Task: estimate the r2SCAN ΔSCF on r2SCAN+rVV10 geometries result for a Si atom (bonded to 3 H, and to 3 Mo of the surface) of intact adsorbed Si2H6 on clean Mo(110) surface (surface coverage 0.89 nm⁻²) (remark: not checked against measurements; partly dissociated, with a bond stretched by over 18%; at best metastable, as a reacted form is lower).
Answer: Si 2p3/2 core-level shift relative to Si bonded to 3 H and one Si in gas-phase Si2H6 after adding the work function of the adsorbate-free surface -2.09 eV, initial-state component of the Si 2p3/2 binding-energy shift with respect to Si bonded to 3 H and another Si in the free Si2H6 molecule (vacuum-referenced by adding the adsorbate-free surface's work function) 1.07 eV and core-hole relaxation part of the work-function-corrected ΔEB(Si 2p3/2) w.r.t. Si attached to 3 H and Si in gas-phase Si2H6 (adsorbate-free surface's φ added) -3.16 eV

Task: estimate the DFT-r2SCAN result for Mn segregated at the Σ7 (21-30)[0001] symmetric tilt grain boundary in hcp Ru (one solute per 0.61 nm² of boundary area) (remark: not checked against measurements; the host has moments that may be an artifact).
Answer: FS segregation energy with the solute in its most stable site on either fracture surface, substitutional site in bulk Ru as zero (negative = bound) -1.18 eV

Q: What does DFT-HSE06 give for substitutional Cl at the O site in a-InGaZnO with In:Ga:Zn = 1:4:1 (O site, pre-defect bonds to Ga of 1.88/1.89/2.00 Å, EF = EC, vs. ½Cl2 and ½O2) (remark: a learned potential made the glass; not checked against measurements; one site in one model; may include the glass's own relaxation; includes a lasting rearrangement of the glass)?
A: The ΔEf (charge +1) is 2.75 eV.

Q: What does r2SCAN ΔSCF on r2SCAN+rVV10 geometries give for a C atom (bonded to 3 H and C; one of 4 alike) of gaseous (diisopropylamino)silane (SiH3(NiPr2)) (one molecule in free space)?
A: The C 1s binding energy (referenced to the vacuum level, calibrated to one measured line) is 290.32 eV, the ΔEB(C 1s) relative to C bound to 4 H in CH4(g) is -0.52 eV, the initial-state contribution to the carbon 1s chemical shift from carbon with 4 bonded hydrogen neighbours in CH4 vapour is 0.27 eV and the C 1s final-state shift (screening part only) vs. C bonded to 4 H in CH4(g) is -0.79 eV.

Q: What does RPBE ΔSCF on r2SCAN+rVV10 geometries give for an Al atom (bonded to 2 C and 2 Cl; one of 2 alike) of gaseous chlorodimethylaluminium dimer ([AlMe2Cl]2) (one molecule in free space) (remark: its lab check passed, but lacked some of these elements; its calibration, in a metal, may not carry over)?
A: The Al 2p3/2 binding energy (referenced to the vacuum level, calibrated to one measured line) is 79.93 eV.

Q: What does LAK give for ScRe2 [P63/mmc] (r2SCAN-relaxed structure)?
A: The ballistic-limit conductance per cross-sectional area, current crossing the (0001) plane is 0.635 ×10¹⁵ S/m², the ballistic-limit conductance per cross-sectional area, current crossing the (10-10) plane is 0.502 ×10¹⁵ S/m², the ballistic-limit conductance per cross-sectional area, current crossing the (11-20) plane is 0.510 ×10¹⁵ S/m² and the ballistic-limit conductance per cross-sectional area, current crossing the (10-11) plane is 0.567 ×10¹⁵ S/m².

Q: What does DFT-PBEsol give for the nickel interstitial (Ni_{i}) in cubic gallium arsenide (charge-neutral)?
A: The nearest-neighbor Ni–As distance (3 As atoms) is 2.39 Å and the nearest-neighbor Ni–Ga distance (3 Ga atoms) is 2.43 Å.

Task: estimate the RPBE//r2SCAN+rVV10 result for the reaction 1/2 Br2(g) → Br(surface) on initially bare Ge(100), with buckled dimers (p(2×2)), after adsorbing 9.4 Br per nm² (1.28 nm² cell) (remark: r2SCAN+rVV10 missed its lab check on metals; a rebuilt layer, which a real surface needn't reach).
Answer: average reaction energy from zero to this coverage -1.05 eV and ΔEr averaged over the coverage interval starting at 7.8 nm⁻² and ending at this coverage -0.56 eV

Task: estimate the r2SCAN-D4//PBE0-D3(BJ) result for the gas-phase reaction Ta(NtBu)(NEtMe)3 → Ta(NtBu)(NHMe)(NEtMe)2 + C2H4 (remark: not checked against measurements).
Answer: reaction enthalpy at 298 K 86.4 kJ mol⁻¹

Task: estimate the RPBE on r2SCAN+rVV10 geometries result for a ferroelectric o-phase (Pca21) Hf0.5Zr0.5O2 (001) layer between two grounded Mo (110) contacts (8 cation planes thick, ordered alloy, bcc Mo strained to fit the film, single domain, polarization counted from cubic fluorite, with Si in place of all the outermost cations at its top interface, polarized toward the top interface) (remark: not checked against measurements; an interface reacted).
Answer: out-of-plane electric field Ez inside the film (negative if antiparallel to P) -3.5 MV/cm

Q: What does unimolecular rate theory on r2SCAN-D4//PBE0-D3(BJ) give for gaseous cyclo[CH2CH2CH2CHCH] (10 Pa diluted in 100 Pa N2) (remark: the same calculation in ωB97M-V missed its lab check on main-group rates; faster routes may be missing)?
A: The log₁₀ of the overall single-step unimolecular decomposition rate (s⁻¹) at 100 °C is -17.9, the log₁₀ of the overall single-step unimolecular decomposition rate (s⁻¹) at 200 °C is -11.5, the log₁₀ of the overall single-step unimolecular decomposition rate (s⁻¹) at 300 °C is -7.2, the log₁₀ of the overall single-step unimolecular decomposition rate (s⁻¹) at 400 °C is -4.2 and the T(k_tot = 0.01 s⁻¹) for one-step unimolecular decomposition is 500 °C.

Q: What does rev-vdW-DF2 give for cyclo-CCCH2CH2CCCH2CH adsorbed on Ir(111)?
A: The shortest C-Ir distance (adsorbate C, surface Ir) is 2.00 Å and the d_max(C-C) within the adsorbate is 1.56 Å.

Task: estimate the r2SCAN-D4//ωB97X-D3(BJ) result for the gas-phase dissociation AlCl2(dmae) → AlCl(dmae) + Cl (dmae: 2-dimethylaminoethoxo) (remark: not checked against measurements).
Answer: bond dissociation energy (BDE) at 0 K 5.31 eV

Q: What does rev-vdW-DF2 give for the saddle-point configuration for an inward F hop at the (Al,Ir)-terminated IrAl(110) surface (F areal density 2.0 nm⁻², path endpoints: lowest-energy subsurface sites ≤ 2.15 Å and 2.15–4.3 Å deep)?
A: The largest shift in a host atom's position is 0.45 Å and the lattice distortion energy of the host is 2.72 eV.

Task: estimate the rev-vdW-DF2 on r2SCAN+rVV10 geometries result for the reaction Si-O + HCl → Si-Cl + H-O of one molecule with one Si-O bond in SiO2 in non-crystalline form (one site picked for a low-lying product, d(Si–O) = 1.63 Å, ∠Si–O–Si = 143°, attacked Si bound to 4 O, leaving O to 2 Si) (remark: not checked against measurements; a learned potential made the glass).
Answer: encounter complex energy relative to the infinitely separated molecule and glass -0.42 eV

Q: What does DFT-r2SCAN give for an O atom (neighbours Zn at 1.93 Å (which has 4 O), Zn at 2.01 Å (4 O), In at 2.13 Å (6 O), Zn at 2.14 Å (4 O); H at 2.17 Å; 2.17 Å from the defect) with the most spin in its sphere at interstitial H (charge 0; as H on metal; nearest metals Zn at 1.6 Å, Zn at 1.7 Å, Zn at 1.9 Å, Zn at 3.2 Å and Zn at 3.2 Å) in amorphous In-Ga-Zn oxide (In:Ga:Zn = 2:1:3) (remark: a learned potential made the glass; the structure isn't a minimum in HSE06; this form is never the stable one in HSE06)?
A: The oxygen-17 isotropic hyperfine coupling (HFC) is -52.0 MHz, the smallest-magnitude principal value of the ¹⁷O hyperfine tensor is -24.0 MHz, the intermediate-magnitude principal value of the ¹⁷O hyperfine tensor is -25.0 MHz and the largest-magnitude principal component of the oxygen-17 hyperfine interaction is -106 MHz.

Q: What does DFT-r2SCAN give for a Zn atom (bonded to 4 O; 3.18 Å from the defect) at interstitial H (charge -1; as a hydroxyl; nearest metals Zn at 2.2 Å, Zn at 2.4 Å, Zn at 2.4 Å, Zn at 2.4 Å and Zn at 2.4 Å) in amorphous ternary oxide containing indium and zinc in a mole ratio of 1 to 3 (remark: such values missed their lab check; a learned potential made the glass; it may ionize in a larger cell; metals trap two of the electrons, and in HSE06 such forms are almost never as stable as charge +1)?
A: The ⁶⁷Zn quadrupolar coupling constant C_Q is 10.8 MHz and the EFG asymmetry parameter η is 0.85.

Task: estimate the ωB97X-D3(BJ) result for the gas-phase ligand exchange Ti(N(CH3)2)4 + Si2H6 → TiH(N(CH3)2)3 + CH3N(CH3)SiH2SiH3.
Answer: ΔS_rxn at 298 K and 1 bar 20.6 J/(mol K) and vibrational zero-point term in ΔrH 2.1 kJ mol⁻¹

Q: What does DFT-r2SCAN give for P21/c Hf0.5Zr0.5O2 co-doped with 6.25% Al and 6.25% Sc on the cation sublattice, charge-compensated by vacancies on 3.12% of O sites (zero pressure, one Hf14Zr14Al2Sc2O62 SQS) (remark: not checked against measurements; a more distorted form of the stress-free polar phase is lower)?
A: The energy relative to the polar o-phase (Pca2_1) is -54.5 meV per formula unit.

Q: What does ωB97M-V//ωB97X-D3(BJ) give for gaseous P(NCO)3 (name: tris(isocyanato)phosphine)?
A: The cation energy change on optimisation from the neutral molecule's geometry is -0.74 eV.

Task: estimate the r2SCAN+rVV10 result for wurtzite AlN with Sc on 8.33% of the cation sites (stress-free, one quasi-random Al44Sc4N48 cell) (remark: this method missed its lab check).
Answer: ordinary component of the high-frequency dielectric tensor, E ⊥ c 4.39 and ion-clamped dielectric constant parallel to c 4.60

Q: What does r2SCAN+rVV10 give for wurtzite AlN co-doped with Li (8.33% of cation sites) and Hf (16.7% of cation sites) (zero pressure, one Al36Hf8Li4N48 SQS)?
A: The Q_Bader(Al), mean is 2.50 e, the Q_Bader(Hf), mean is 2.33 e, the Q_Bader(Li), mean is 0.88 e and the Q_Bader(N), mean is -2.33 e.

Task: estimate the DFT-r2SCAN result for an O atom (bonded to 1 In and 3 Zn; 3.97 Å from the defect) at interstitial H (charge -1; as H on metal; nearest metals In at 1.8 Å, In at 1.9 Å, Zn at 2.2 Å, Zn at 2.9 Å and Zn at 3.2 Å) in amorphous 1:1:2 indium-gallium-zinc oxide (remark: not checked against measurements; a learned potential made the glass; usually not the lowest form at this charge; includes a lasting rearrangement of the glass; without the cell's charged background, about 0.2 eV higher per unit of positive charge; with the core hole its sign may differ).
Answer: ΔEB(O 1s, initial state) with respect to the pristine-film O average -0.11 eV and initial-state O 1s core-level binding energy shift relative to the same atom in the defect-free structure 0.04 eV

Q: What does LAK on r2SCAN geometries give for an O atom (neighbours Zn at 1.88 Å (which has 4 O), Zn at 2.01 Å (4 O), In at 2.16 Å (4 O), In at 2.21 Å (5 O); 3.21 Å from the defect) at an O vacancy (charge +1; the missing O was bonded to 1 In, 1 Ga and 1 Zn; nearest metals In at 2.1 Å, Zn at 2.2 Å, Ga at 2.5 Å, Zn at 3.4 Å and Zn at 3.5 Å) in amorphous 2:1:2 indium-gallium-zinc oxide (remark: a learned potential made the glass; it may ionize in a larger cell; this form is never the stable one in HSE06)?
A: The s-orbital spin population in the atom's PAW sphere is 0.008 electrons and the spin-up minus spin-down p occupancy of the atom's PAW sphere is 0.048 electrons.

Q: What does ωB97M(2)//PBE0-D3(BJ) give for the gas-phase reaction Sc(nacnac)3 → Sc(nacnac)2 + nacnac (nacnac: N,N'-dimethyl-2,4-pentanediiminato) (remark: not checked against measurements; the functionals disagree widely)?
A: The reaction enthalpy for bond cleavage at 298 K is 443.7 kJ mol⁻¹.

Q: What does harmonic transition-state theory on r2SCAN+rVV10//rev-vdW-DF2 give for (CH3)3CN(ads) → CH3C(CH2)(CH3)N(ads) + H(ads) on tetragonal MoSi2(112) (Si termination, Si precoverage 16.9 nm⁻²) (lateral cell area: 1.24 nm²) (remark: the same calculation in rev-vdW-DF2 missed its lab check on clean surfaces' barriers; the surface itself rearranges; the layer rearranges into a lower form than its reference; the layer has a lower arrangement that the search missed; counts from the reactant's rearranged layer)?
A: The lg(k_fwd/s⁻¹) at 200 °C is -8.9, the lg(k_fwd/s⁻¹) at 300 °C is -5.2, the lg(k_fwd/s⁻¹) at 400 °C is -2.6 and the lg(k_rev/s⁻¹) at 300 °C, site-normalised, unit coverages is -12.2.

Q: What does PBEsol (partly with r2SCAN force constants) + T-matrix and Boltzmann transport give for the iron interstitial (Fe_{i}) in B1 magnesium oxide (q = +2, 4 unpaired spins, without phonon-carrier scattering) (remark: the same calculation in r2SCAN missed its lab check on dopants that give free carriers; the defect's scattering is probably a little low; leaves out scattering by the defect's spin or reorientation)?
A: The defect concentration giving ΔκL/κL,0 = −10% at 300 K is 1.2e+19 cm⁻³ and the defect concentration giving ΔκL/κL,0 = −50% at 300 K is 1.4e+20 cm⁻³.

Q: What does r2SCAN ΔSCF on r2SCAN+rVV10 geometries give for a Si atom (in H6NSi2; bonded to 3 H and N; one of 2 alike) of reacted trisilylamine (split into SiH3 (on O) and H6NSi2 (on Zr)) on bare monoclinic ZrO2(-111) (coverage 0.75 per nm²) (remark: its lab check passed, but had no case like this; other products may be lower)?
A: The Si 2p3/2 core-level binding energy (CLBE, from the surface's pre-adsorption vacuum level, aligned to one measured peak) is 105.80 eV.

Q: What does PBE0-D3(BJ)//ωB97X-D3(BJ) give for the gas-phase dissociative ionization e⁻ + THF → C4H7O (SMILES [CH]1CCCO1) + H⁺ + 2 e⁻ (parent molecule: tetrahydrofuran)?
A: The 0 K thermochemical threshold energy is 17.40 eV.

Q: What does ωB97M(2)//PBE0-D3(BJ) give for the gas-phase reaction GeMe3(NEt2) → GeMe3(NHEt) + C2H4 (remark: not checked against measurements)?
A: The reaction enthalpy at 298 K is 74.5 kJ mol⁻¹.

Q: What does optB88-vdW//rev-vdW-DF2 give for the SiCl2F2 adsorbate on the Ni/Si-terminated NiSi(111) facet (remark: the same calculation in rev-vdW-DF2 missed its lab check)?
A: The binding energy to the surface (negative if bound) is -0.44 eV and the formation energy relative to HF(g), SiH4(g), HCl(g) and H2(g) is -4.72 eV.

Task: estimate the RPBE on rescaled rev-vdW-DF2 geometries result for atomic nitrogen adsorbed on the silicon-terminated (111) surface of NiSi2 (N areal density 2.0 nm⁻², minimum-energy site) (remark: the same calculation in rev-vdW-DF2 missed its lab check on pure metals).
Answer: adsorption energy of N relative to gas-phase NH3 − 3/2 H2 (negative = exothermic) 1.78 eV